First-principles data

Formula & Space group & System & Functional & Remark & Result \\
\hline
Si(100)-(2×1) with the dangling bond of each dimer atom saturated by H & - & band of the antisymmetric C-H stretch of CH3 bonded to N (the lower in wavenumber of 2 such; 5 modes per cell) at the reacting site after the step Si-H* + HfCp(NMe2)3 → Si-Hf(C5H5)(NMe2)2* + HNMe2, cell covering 1.2 square nanometres & PBEsol & the product may have lower forms & intensity-weighted mean harmonic frequency 2915 cm^-1 \\
alpha-quartz silicon dioxide & P3$_{2}$21 & C$_\text{Si}$-Li$_\text{i}$ associate, charge 0, C1 symmetry, local vibrational mode: the highest of 3, mainly a stretch of O-C & r2SCAN & its lab check passed, but had no case like this & vibrational frequency in the harmonic approximation 1341 cm^-1; harmonic frequency with ¹³C substituted for ¹²C at the defect C atom 1322 cm^-1; ω$_{harm}$ (¹⁶O→¹⁸O, one O at 1.33 Å from defect C) 1309 cm^-1 \\